Formula, Space group, Case, Functional, Atomic volume [Å³ per atom]
Cu2 In3, P-3m1, -, PBEsol+D3(BJ), 18
Cr1 Mo2 W1, Imm2, -, r2SCAN, 15
Al1 K1 Te2, I4/mcm, -, PET-OMAD-S+D3(BJ) (machine-learned potential), 29
As4 Cd1 Ge2 Mg1, I-4, -1% strain applied along the [100] axis, PBEsol, 25